Simulation summary

| Compound | Case | Functional | Average Zn–N(amine) bond length [Å] | d$_{avg}$(Zn–OH₂) [Å] | Count of donated hydrogen bonds to outer-sphere water | Number of H-bonds accepted by the solute from the outer waters |
|---|---|---|---|---|---|---|
| aqueous-phase [Zn(CH$_{5}$N)(H$_{2}$O)$_{5}$]2+ | octahedral, singlet, ligand bound by 1 amine N; ligand, in any protonation state: methylamine | B3LYP-D4/C-PCM with 12 explicit outer waters | 2.116 | 2.172 | 10 | 4 |